Calculated properties

DFT (PBEsol) gives Pd1 Te1 (R-3m) an electron-phonon resistivity at 300 K along the direction of highest conductivity of 16.30 micro-ohm cm, a ratio of the resistivity along the least conductive direction to that along the most conductive of 1.87, a phonon contribution to the electrical resistivity at 77 K (Ziman formula) of 4.25 micro-ohm cm, a relative temperature coefficient of the electron-phonon resistivity, d(ln ρ)/dT, at 300 K of 0.342 % per K, a Drude scattering time τ at 300 K of 6.2 fs and a DFT-PBEsol intraband plasma frequency of 6.39 eV.
DFT (PBEsol) gives CsCl-type LiAg an electron-phonon resistivity at 300 K along the direction of highest conductivity of 7.23 micro-ohm cm, a ratio of the resistivity along the least conductive direction to that along the most conductive of 1.00, a phonon contribution to the electrical resistivity at 77 K (Ziman formula) of 1.39 micro-ohm cm, a relative temperature coefficient of the electron-phonon resistivity, d(ln ρ)/dT, at 300 K of 0.36 % per K, a Drude scattering time τ at 300 K of 11.4 fs and a DFT-PBEsol intraband plasma frequency of 7.69 eV.
DFT (PBEsol) gives NbRh3 (Pm-3m) an electron-phonon resistivity at 300 K along the direction of highest conductivity of 8.11 micro-ohm cm, a ratio of the resistivity along the least conductive direction to that along the most conductive of 1.00 and a resistivity of a square wire of width 8 nm at 300 K of 19.3 micro-ohm cm.
DFT (PBEsol) predicts that Mo1 Ta1 (P4/nmm) has an electron-phonon resistivity at 300 K along the direction of highest conductivity of 5.66 micro-ohm cm, a ratio of the resistivity along the least conductive direction to that along the most conductive of 1.71 and a resistivity of a square wire of width 8 nm at 300 K of 13.8 micro-ohm cm.
DFT (PBEsol) predicts that WNi4 (I4/m) has an electron-phonon resistivity at 300 K along the direction of highest conductivity of 19.58 micro-ohm cm, a ratio of the resistivity along the least conductive direction to that along the most conductive of 1.65, a phonon contribution to the electrical resistivity at 77 K (Ziman formula) of 3.04 micro-ohm cm, a relative temperature coefficient of the electron-phonon resistivity, d(ln ρ)/dT, at 300 K of 0.381 % per K, a Drude scattering time τ at 300 K of 17.4 fs and a DFT-PBEsol intraband plasma frequency of 3.25 eV.
DFT (PBEsol) gives Zr3TiN4 (Pm-3m) an electron-phonon resistivity at 300 K along the direction of highest conductivity of 16.91 micro-ohm cm, a ratio of the resistivity along the least conductive direction to that along the most conductive of 1.00 and a resistivity of a square wire of width 8 nm at 300 K of 22.4 micro-ohm cm.
DFT (PBEsol) predicts that Ni5Be2H2 (I4/mmm) has an electron-phonon resistivity at 300 K along the direction of highest conductivity of 4.83 micro-ohm cm, a ratio of the resistivity along the least conductive direction to that along the most conductive of 1.99, a phonon contribution to the electrical resistivity at 77 K (Ziman formula) of 0.54 micro-ohm cm, a relative temperature coefficient of the electron-phonon resistivity, d(ln ρ)/dT, at 300 K of 0.473 % per K, a Drude scattering time τ at 300 K of 36.1 fs and a DFT-PBEsol intraband plasma frequency of 4.84 eV.
r2SCAN meta-GGA predicts that B4 Mg1 Nb1 (P6/mmm) has an electron-phonon resistivity at 300 K along the direction of highest conductivity of 13.92 micro-ohm cm, a ratio of the resistivity along the least conductive direction to that along the most conductive of 1.61, a ρ$_{ph}$(77 K) from Ziman's formula with r2SCAN of 0.86 micro-ohm cm, a r2SCAN phonon-limited TCR at 300 K of 0.512 % per K, a Drude relaxation time at 300 K (r2SCAN) of 10.0 fs and a ħω_p (r²SCAN) of 5.54 eV.